When Ga/Ru(0001) surface alloy with 0.25 ML Ga in the top layer is calculated with PBEsol (remark: the added element's arrangement is assumed), the d-band center of surface-layer Ru relative to the Fermi level is -1.41 eV.